Simulation summary

Crystal	Case	Functional	Remark	Electron affinity (E_vac − bulk EC), higher-E_vac face [eV]	χ (bulk CBM, lower-E_vac side) [eV]
free-standing (010) slab of monoclinic (P21/c) ZrO2 with 6 cation layers	H2O coverage of 1 per 27 Å² on each side	one-shot HSE06 on r2SCAN+rVV10 orbitals and geometries	not checked against measurements; sensitive to the arrangement of H; the k-mesh can miss a band edge	2.52	2.25